First-principles data

compound, symmetry, functional, remark, energy of mixing from Cd4STe3 and Zn4STe3 in the P-43m structure [meV/atom]
Zn3CdSTe3, R3m, SCAN, doubtful: it includes the strain energy of another functional's geometry, 12.27